Simulation summary

TiPt2S3Se3 (space group P3m1); LDA (remark: doubtful: it includes the strain energy of another functional's geometry); formation energy: -0.8 eV/atom